Calculated properties

S at the coherent Cu(111)/bilayer h-BN interface, interfacial solute density of one atom per 0.66 nm², 1:1 surface cells in coincidence at 0°, BN side strained by 0.7% and 0.7%; RPBE+D4 (remark: not checked against measurements; an idealized interface, with no sites tried inside the BN); impurity segregation energy from substitutional solution in bulk copper, energetically most favourable site (negative if bound): -1.46 eV
bare Ru(0001), tetrakis(dimethylamido)hafnium adsorbed on a full inhibitor layer of bis(dimethylamino)dimethylsilane (bound by SiMe2(NMe2)2 → SiC6H17N2* + ½ H2; 1.9 per nm²), less one molecule per cell,, 1.57 nm² cell, gas at 10 Pa; transition-state theory on r2SCAN+rVV10 (remark: not checked against measurements; with estimated vibrations); log10 θ_mol,eq (fractional, non-reactive) at 250 °C: -4.6
dissociation of adsorbed Si2Cl6 into SiCl2SiCl3* and Cl* on Si-terminated NbSi2(10-12); harmonic transition-state theory on r2SCAN+rVV10//rev-vdW-DF2 (remark: the same calculation in rev-vdW-DF2 missed its lab check on barriers); log10 of the forward rate constant in s⁻¹ at 200 °C: 8.0; log10 of the forward rate constant in s⁻¹ at 300 °C: 8.7; log10 of the forward rate constant in s⁻¹ at 400 °C: 9.2; log₁₀(k_−1/s⁻¹), reverse step, per site with θ = 1 for each reacting adsorbate, T = 300 °C: -2.8; log10 of the probability of reaction per surface impingement from the gas at 300 °C: -4.0
polar orthorhombic (Pca21) Hf0.25Zr0.75O2 with Sr on 3.12% of the cation sites and compensating vacancies on 1.56% of the O sites, σ = 0, Zr24Hf7SrO63 SQS (one configuration), monodomain, direction 1 = longest axis, direction 3 = +P defined from the fluorite structure; LDA (remark: not checked against measurements); stress-form piezoelectric constant (e33): -1.69 C/m2; stress-form piezoelectric constant (e31): -1.04 C/m2; stress-form piezoelectric constant (e32): -1.71 C/m2; stress-form piezoelectric constant (e15): -0.15 C/m2; stress-form piezoelectric constant (e24): 0.69 C/m2
chromium–bromine neutral-atom pair in isolation, lowest electronic state found, relative to the separated-atom limit; scalar-relativistic CCSD(T) (remark: not checked against measurements); interaction energy ΔE_int at 1.6 Å: 6.128 eV; interaction energy ΔE_int at 1.8 Å: 0.152 eV; interaction energy ΔE_int at 2 Å: -2.310 eV
amorphous InGaZnO4, Ga atom (with a share of the trapped electrons; neighbours O at 1.88, 1.89 and 1.90 Å; nearest metal Ga at 2.60 Å; 1.56 Å from the defect) at an O vacancy (charge 0; the missing O was bonded to 2 Ga and 1 Zn; nearest metals Ga at 1.6 Å, Ga at 1.6 Å, Zn at 2.0 Å, Zn at 3.8 Å and In at 3.8 Å); LAK on r2SCAN geometries (remark: such values missed their lab check; a learned potential made the glass); ⁷¹Ga C_Q: 13.9 MHz; quadrupolar asymmetry: 0.40
[VF4(H2O)2]²⁻ dianion in the aqueous phase, distorted octahedral, quartet; B3LYP-D4/C-PCM with no outer waters; min. bond length (V-F): 2.050 angstrom; longest V–F bond: 2.110 angstrom; V–OH₂ distance: 2.299 angstrom
F on O's site in amorphous In-Zn oxide (In:Zn = 1:3), at an O site originally bonded to Zn at 1.92 Å, Zn at 1.96 Å, Zn at 1.99 Å, Zn at 2.02 Å; HSE06 (relaxed in HSE06) (remark: a learned potential made the glass; not checked against measurements; one site in one model; includes a lasting rearrangement of the glass); energy change on filling the oxygen vacancy from ½F2 (charge 0 before and +1 after, Fermi level at the conduction band edge, negative if favourable): -4.81 eV; energy change on filling the oxygen vacancy from ½F2 (charge +2 before and +1 after, Fermi level at the conduction band edge, negative if favourable): -4.11 eV
amorphous Ga2O3, Ga atom (neighbours O at 1.83, 1.91, 1.91, 1.92 and 2.15 Å; nearest metal Ga at 2.96 Å; 4.05 Å from the defect) at an O vacancy (charge +1; the missing O was bonded to 3 Ga; nearest metals Ga at 1.7 Å, Ga at 2.0 Å, Ga at 2.3 Å, Ga at 3.1 Å and Ga at 3.2 Å); LAK on r2SCAN geometries (remark: a learned potential made the glass; this form is never the stable one in HSE06); s-orbital spin population in the atom's PAW sphere: 0.002 electrons; l = 1 projected spin population in the atom's PAW augmentation sphere: 0.002 electrons; atomic d spin population ρd within the PAW radius: 0.001 electrons
a-SiO2 surface with an areal OH density of 4.1 × 10¹⁴ cm⁻², reaction O-H* + SiH2I2 → O-SiHI2* + H2 (first ligand exchange), cell area 1.45 nm²; transition-state theory on RPBE//r2SCAN+rVV10 (remark: r2SCAN+rVV10 missed its lab check on barriers; a lower path may exist; one patch of a glass that a learned potential made); log10 of the pseudo-first-order rate constant (s⁻¹) for reaction of a free site with the gas at 1 Torr and 100 °C: -21.2; log10 of the pseudo-first-order rate constant (s⁻¹) for reaction of a free site with the gas at 1 Torr and 200 °C: -16.8; log10 of the pseudo-first-order rate constant (s⁻¹) for reaction of a free site with the gas at 1 Torr and 300 °C: -14.0; log10 of the pseudo-first-order rate constant (s⁻¹) for reaction of a free site with the gas at 1 Torr and 400 °C: -11.9
hydrogenated amorphous silicon carbonitride (SiCN:H) with 39% H (modelled as Si36N22C28H54), reaction Si-CH3 + H2 → Si-H + CH4 of one molecule with one Si-CH3 bond, at one 1.87 Å bond picked as typical, with the attacked Si bonded to 2 N and 2 C, and the leaving C to 3 H and 1 Si at angles of 107°, 111° and 115° to the bond; r2SCAN on r2SCAN+rVV10 geometries (remark: not checked against measurements; the glass is a bond-switching model); ΔE(free molecule + empty glass → pre-reaction complex): 0.00 eV
beta-Si3N4, P on the Si site, spin-polarized, total moment 0 μB at charge state +1 and 1 μB at charge state 0; HISS (remark: one charge is never the lowest (negative U); from an extrapolated curve; such barriers missed their lab check, and real ones can be far lower); classical electron trapping barrier from configuration-coordinate potential energy curves, defect charge +1 before capture: 0.01 eV; ΔEb for e⁻ capture (Marcus), initial charge state +1: 0.04 eV; Marcus barrier height for hole trapping at the defect with charge 0: 1.85 eV